First-principles data

Co3Cu3Bi2 in Amm2 was studied in DFT (PBEsol), where its magnetic moment per atom equals 0.53 Bohr magnetons per atom.